First-principles data

Formula, Case, Functional, Remark, Result
"hydroxylated ZrO2(001) of the monoclinic phase, with 7.5 bridging OH groups per nm²", "reaction O-Zr(NMe2)3* + H2O → O-Zr(NMe2)2(OH)* + HNMe2 (co-reactant's ligand exchange; following O-H* + Zr(NMe2)4 → O-Zr(NMe2)3* + HNMe2; the grafted Zr is bonded to two O and one OH of the surface), simulation cell of area 1.07 nm²", HSE06-D3(BJ)//r²SCAN+rVV10, "r2SCAN+rVV10 missed its lab check on barriers; a higher saddle may lie on the way; a lower path may exist; the barrier may be largely the molecule's release from another site; the path ends above the lowest product, and the step's own rise may be far lower", overall energy barrier including desorption (largest rise from any state to a subsequent one) 0.96 eV
amorphous InGaZnO_x (In/Ga/Zn molar ratio 1/1/4), nearest metal to an H on metal at an O vacancy holding one H (charge -1; with two electrons trapped on metals), HSE06 on r²SCAN geometries, such values missed their lab check; a learned potential made the glass; most sites may ionize in a larger cell; some sites include a lasting rearrangement of the glass; most sites are probably less stable than at charge +1, site-averaged magnitude of the ⁷¹Ga NMR quadrupolar coupling C_Q (5 such Ga sites) 14.5 MHz; minimum magnitude of C_Q(⁷¹Ga) over 5 such Ga sites 7.5 MHz; largest magnitude of the ⁷¹Ga quadrupole coupling constant C_Q over 5 sites where the metal is Ga 24.7 MHz; 1σ dispersion of the absolute quadrupole coupling constant C_Q of gallium-71 over 5 sites occupied by gallium 6.2 MHz